{"compound": "Li6VO5Cl", "space_group": "F-43m", "method": "HSE06", "computed least direct gap [eV]": 5.04}
{"compound": "tetragonal AuNa3O3", "space_group": "P4_2/mnm", "method": "r²SCAN", "shear modulus [GPa]": 16, "Young's modulus [GPa]": 44}
{"compound": "tetragonal Sn5In2Ru8Ta3Na2", "space_group": "P4/mmm", "method": "r²SCAN+rVV10", "bulk modulus [GPa]": 117}
{"compound": "tetragonal Ga3MgGeP5", "space_group": "I-42d", "method": "r²SCAN", "density [g/cm³]": 3.66, "energy above competing phases [meV/atom]": 22, "cohesive energy [eV/atom]": 3.56}